[DD-PBE0 on HSE06 geometries] ferroelectric orthorhombic HfO₂, tungsten dopant on a hafnium site (W_Hf), charge -2, spin 1, about C1 symmetry, nucleus: Hf with 7 O at 2.05 to 2.24 Å, 3.39 Å from the atom with the most spin (remark: this charge is never the stable one; the electron may be partly the host's own): Voronoi atomic spin population ρ = 0.006 electrons
[HSE06 hybrid DFT] 4H-CSi [P6₃mc], rhenium dopant on a silicon site (Re_Si), 4H polytype, charge 0, spin 1/2, on the hexagonal site of Si, about Cs symmetry, nucleus: Si with 4 C at 1.88 to 1.89 Å, 3.14 Å from the atom with the most spin, mean of 2 alike (remark: a mean over unlike nuclei or directions): Voronoi atomic spin population ρ = 0.006 electrons, PAW-sphere s spin population of the atom = 0.001 electrons, local p-channel spin population (PAW-sphere projection) = 0.004 electrons
[HSE06 hybrid DFT] monoclinic ZrO2 [P21/c], Si on Zr's site next to Si on Zr's site, charge -1, spin 1/2, about C1 symmetry, nucleus: Si with 4 O at 1.64 to 1.67 Å, part of the defect, 5.87 Å from the atom with the most spin (remark: this charge is never the stable one): Voronoi atomic spin population ρ = 0.000 electrons